[MACE-MPA-0 (machine-learned potential)] Gd1 O2 Y1 (R3m), +2% biaxial strain in the (0001) plane: cell volume per atom = 19.7 Å³/atom
[SCAN] Ge1 Si4 Sn1 (Imm2): computed minimum direct band gap = 0.514 eV